DFT results

When SbAsSe3 (P21/m) is calculated with r²SCAN+rVV10 shifted to the HSE06 gap, the refractive index at 589 nm (at 3° from a) is 3.87, the refractive index at 589 nm (along b) is 4.17 and the refractive index at 589 nm (nearly perpendicular to the ab plane) is 5.14. We ran r²SCAN+U+rVV10 shifted to the HSE06 gap on TlNiIrCl6 (P312) and found that its refractive index at 589 nm (across c) is 2.04 and its refractive index at 589 nm (along c) is 2.05. We ran r²SCAN shifted to the HSE06 gap on Rb2CaPu3O12 (C2) and found that its refractive index at 589 nm (at 17° from a) is 2.05, its refractive index at 589 nm (along b) is 2.26 and its refractive index at 589 nm (at 49° from c) is 2.35. We ran r²SCAN shifted to the HSE06 gap on AcScGeO5 (C2/c) and found that its refractive index at 589 nm (nearly perpendicular to the bc plane) is 1.87, its refractive index at 589 nm (along b) is 1.93 and its refractive index at 589 nm (at 10° from c) is 1.95.